Simulation summary

| Formula | Space group | System | Theory | Remark | Result |
|---|---|---|---|---|---|
| germanium-doped tetragonal ZrO₂ (P42/nmc) with 3.12% of cation sites taken by Ge and 3.12% of O sites empty without charge compensation | - | no applied stress, one SQS realization with cell contents Zr₃₁GeO₆₂ | LDA | the same calculation in r2SCAN+rVV10 missed its lab check | mean static permittivity (at fixed strain) 37.7; lowest principal static permittivity (at fixed strain) 23.4; middle principal static permittivity (at fixed strain) 44.1; highest principal static permittivity (at fixed strain) 45.8 |
| rutile TiO₂/SnO₂ (110) superlattice | - | 3 and 1 cation planes in turn, stress-free, space group P1, the ideal rutile cell's axes a ≤ b | r2SCAN+rVV10 | not checked against measurements; the rutile cell can't hold a distortion that may lower it; the cell is polar, so this may be a frozen ferroelectric's response; undoped rutile TiO2 comes out much too soft | ionic polarization from formal charges 6.0 μC/cm² |
| the gas-phase reaction Al(N(CH3)2)2Br → AlH(N(CH3)2)Br + CH3NCH2 | - | - | transition-state theory on r2SCAN-D4//PBE0-D3(BJ) with Lindemann falloff | the same calculation in ωB97M-V missed its lab check on main-group rates; the saddle lies below the separated products | log10 of the rate constant in s⁻¹ (300 °C, in 100 Pa of N2) -1.0 |
| isolated K⁰–In⁰ atom pair | - | lowest-energy state found, with respect to the isolated atoms | scalar-relativistic Hartree-Fock | not checked against measurements | interaction energy (1.2 Å apart) 72.85 eV; interaction energy (1.3 Å apart) 51.37 eV; interaction energy (1.4 Å apart) 36.40 eV; interaction energy (1.5 Å apart) 25.96 eV; interaction energy (1.6 Å apart) 18.67 eV; interaction energy (1.8 Å apart) 9.975 eV |
| indium phosphide | #216 | intrinsic stacking fault (ISF) on (111), 3% tensile strain normal to the plane, including the work done against the constant normal stress, periodic repeat of 49 Å | TASK on r2SCAN geometries | not checked against measurements; a shift away from the gap comes only from the repetition | calculated band gap narrowing -0.004 eV; valence band edge relative to the perfect crystal's 0.006 eV; conduction band edge relative to the perfect crystal's 0.010 eV |
| amorphous HfO2 with 6.7 OH per nm² | - | reaction SiMe2(nBu)(NMe2) → SiMe2(nBu)* + NMe2* (SiMe2(nBu)(NMe2) = butyl(dimethylamino)dimethylsilane), 1.19 nm² cell | ωB97M-V//r2SCAN+rVV10 | r2SCAN+rVV10 missed its lab check on barriers; a lower path may exist; crowded by its periodic images; one patch of a glass that a learned potential made | activation barrier (from the adsorbed state) 1.80 eV |
| reaction Ti(CH3CH(CH3)O)2(NH2)* → Ti(CH3CH(CH3)O)2(NH)* + H* on N/Ti-terminated TiN(100) | - | - | RPBE//rev-vdW-DF2 | - | activation barrier from the adsorbed reactant 0.94 eV |
| β-Si₃N₄(0001) covered with NH₂ (6.0 nm⁻²) and NH (6.0 nm⁻²) | - | band of the wag of NH2 bonded to Hf and Si (mixed with the twist of NH2 bonded to Hf and Si; the higher in wavenumber of 2 such; one mode per cell) at the reacting site after the step N-HfCl3* + NH3 → N-HfCl2(NH2)* + HCl (earlier: HfCl4 binds at N-H and loses Cl as HCl), computational cell 1.5 nm² in area | PBEsol | such values missed their lab check in r2SCAN+rVV10; the product may have lower forms | harmonic wavenumber 979 cm-1 |